Simulation summary

zinc scandium aluminum oxide Zn₂Sc₃AlO₈ in R-3m; LAK (remark: doubtful: it includes the strain energy of another functional's geometry); heat of formation -3.15 eV atom⁻¹
V5Ru4Pt in P4/mmm; DFT (PBEsol); net magnetic moment μ 0.14 μB/atom
Hf-Sc-Pt-Ag compound HfSc₂Pt₂Ag₃ in Amm2, pressure: 10 GPa; HSE06 hybrid DFT; computed electronic band gap 0.00 eV
zirconium chromium tungsten nitride Zr₂CrWN₄ in C2/m; SevenNet-l3i5 (machine-learned potential); VRH shear modulus G 47.70 GPa; Young's modulus (Voigt–Reuss–Hill average) 133.0 GPa; isotropic Poisson ratio (VRH) 0.394; longitudinal wave velocity of the polycrystalline aggregate 5.477 km/s; transverse wave speed c_T in a polycrystalline solid 2.291 km/s; θ_D from the mean sound velocity 348.7 K